Calculated properties

| formula | case | theory | remark | log10 of the net rate per site in s⁻¹, ignoring competing reactions (150 °C) | log10 of the net rate per site in s⁻¹, ignoring competing reactions (250 °C) | log10 of the net rate per site in s⁻¹, ignoring competing reactions (350 °C) |
|---|---|---|---|---|---|---|
| amorphous HfO2 surface with an OH density of 6.7 nm⁻² | reaction O-H* + Hf(NMe2)4 → O-Hf(NMe2)3* + HNMe2 (Hf(NMe2)4 = tetrakis(dimethylamido)hafnium) at a full inhibitor layer of dichlorodimethylsilane (bound by SiMe2Cl2 + H* → SiC2H6Cl* + HCl; 3.3 per nm²), 1.19 nm² periodic slab, gas held at 10 Pa | transition-state theory on HSE06-D3(BJ)//r2SCAN+rVV10 | not checked against measurements; a surface atom is drawn up, over an unknown barrier; one patch of a glass that a learned potential made; with estimated vibrations | -27.6 | -23.4 | -20.5 |